DFT results

Ba$_3$PtSe$_2$ [#71] by r2SCAN+rVV10 => atomic volume 34.7 Å³/atom
Sr2AgIn7 [P-4m2] by DFT-r2SCAN => atomic volume 27.9 Å³/atom
La2CrC2 [P42/mnm] by DFT-r2SCAN => atomic volume 17.0 Å³/atom
BaMgZn$_2$Ge$_2$ [#164] by DFT-r2SCAN => atomic volume 21.9 Å³/atom
Y$_5$Ru$_2$Te$_2$ [#64] by r2SCAN+rVV10 => atomic volume 25.8 Å³/atom
Y2SbBr2 [P-3m1] by r2SCAN+rVV10 => atomic volume 30.5 Å³/atom
SrAgGe [Imm2] by DFT-r2SCAN => atomic volume 23.9 Å³/atom
Rb$_5$CuP$_2$ [#194] by r2SCAN+rVV10 => atomic volume 34.4 Å³/atom